Calculated properties

Ge2CSn3Si2 (space group Cm) / HSE / hole conductivity effective mass (directional harmonic mean): 0.117 m_e
AuN2Se (space group P-1) / r2SCAN+rVV10 / hole conductivity effective mass (directional harmonic mean): 1.802 m_e